{"compound": "orthorhombic ZrTiN2", "space_group": "No. 59", "method": "WC", "electronic DOS in a window of about ±0.2 eV centered on the Fermi energy [states/eV per atom]": 0.334}
{"compound": "rhombohedral Li4Tl2CTe", "space_group": "No. 166", "system": "on the lattice of Li4Tl2CSe", "method": "PBE", "electronic DOS in a window of about ±0.2 eV centered on the Fermi energy [states/eV per atom]": 0.271}
{"compound": "trigonal ZrMoN2", "space_group": "No. 164", "system": "+2% uniaxial strain along [0001]", "method": "PBEsol", "electronic DOS in a window of about ±0.2 eV centered on the Fermi energy [states/eV per atom]": 0.290, "E(ε) − E(0) [meV atom⁻¹]": 8.174, "uniaxial stress (tension positive) [GPa]": 12.19}
{"compound": "GeAl2Te4", "space_group": "R-3m", "method": "r2SCAN+rVV10", "electronic DOS in a window of about ±0.2 eV centered on the Fermi energy [states/eV per atom]": 0.409}
{"compound": "orthorhombic VCoAg", "space_group": "No. 44", "system": "-1.5% biaxial strain in the (001) plane", "method": "PBEsol", "remark": "doubtful", "electronic DOS in a window of about ±0.2 eV centered on the Fermi energy [states/eV per atom]": 1.139, "average band velocity magnitude at EF [10⁵ m/s]": 1.720}
{"compound": "tetragonal RbLiAu2", "space_group": "No. 123", "system": "at 4 GPa", "method": "r2SCAN", "electronic DOS in a window of about ±0.2 eV centered on the Fermi energy [states/eV per atom]": 0.192}
{"compound": "tetragonal ZrCd2", "space_group": "No. 139", "system": "-3% biaxial strain in the (001) plane", "method": "PBE", "electronic DOS in a window of about ±0.2 eV centered on the Fermi energy [states/eV per atom]": 0.687, "average band velocity magnitude at EF [10⁵ m/s]": 5.454, "average in-plane normal stress (+ tensile, − compressive) [GPa]": -2.482}
{"compound": "trigonal WMoN2", "space_group": "No. 156", "system": "-1.6% biaxial strain in the (0001) plane", "method": "PBE", "electronic DOS in a window of about ±0.2 eV centered on the Fermi energy [states/eV per atom]": 0.351, "E(ε) − E(0) [meV atom⁻¹]": 13.24, "average in-plane normal stress (+ tensile, − compressive) [GPa]": -12.65}
{"compound": "VSnS4", "system": "sheet, on the lattice of VSnSe4", "method": "PBE", "electronic DOS in a window of about ±0.2 eV centered on the Fermi energy [states/eV per atom]": 0.478}
{"compound": "PdS", "space_group": "P63mc", "method": "PBE", "electronic DOS in a window of about ±0.2 eV centered on the Fermi energy [states/eV per atom]": 0.912, "average band velocity magnitude at EF [10⁵ m/s]": 4.151, "modulus of rigidity (Hill average) [GPa]": 7.19, "polycrystalline Young's modulus (Hill) [GPa]": 20.95, "energy difference ΔE with respect to the P42/m phase [meV atom⁻¹]": 272.0, "Voigt-Reuss-Hill Poisson ratio ν_VRH": 0.457}
{"compound": "hcp Rh", "space_group": "No. 194", "method": "WC", "electronic DOS in a window of about ±0.2 eV centered on the Fermi energy [states/eV per atom]": 1.651}
{"compound": "rhombohedral CoAuAgPb", "space_group": "No. 166", "system": "at 5 GPa", "method": "PBE", "electronic DOS in a window of about ±0.2 eV centered on the Fermi energy [states/eV per atom]": 0.881, "electron spin polarization in an energy window around EF [%]": -65.02, "largest local spin magnetic moment μ_spin [μ_B]": 1.417}
{"compound": "monoclinic OsFeSb3As", "space_group": "No. 6", "system": "+3% uniaxial strain along [010]", "method": "PBEsol", "electronic DOS in a window of about ±0.2 eV centered on the Fermi energy [states/eV per atom]": 0.456, "E(ε) − E(0) [meV atom⁻¹]": 9.786, "uniaxial stress (tension positive) [GPa]": 4.928}
{"compound": "orthorhombic Cu3Co5", "space_group": "No. 25", "method": "WC", "electronic DOS in a window of about ±0.2 eV centered on the Fermi energy [states/eV per atom]": 0.955, "electron spin polarization in an energy window around EF [%]": -62.76, "largest local spin magnetic moment μ_spin [μ_B]": 1.680}
{"compound": "trigonal B2NAs", "space_group": "No. 164", "system": "on the lattice of B2NP", "method": "r2SCAN", "electronic DOS in a window of about ±0.2 eV centered on the Fermi energy [states/eV per atom]": 0.226}
{"compound": "hexagonal TaVN2", "space_group": "No. 187", "system": "at 12 GPa", "method": "r2SCAN", "electronic DOS in a window of about ±0.2 eV centered on the Fermi energy [states/eV per atom]": 0.059}